Simulation summary

Ta2CrMn8Al [P3m1], neutral Mn vacancy (next to 6 Mn), 36-atom cell
functional: PBEsol+DMFT
maximum PM-phase persistent d-shell moment: 2.328 Bohr magnetons
largest instantaneous d-electron local moment: 3.041 Bohr magnetons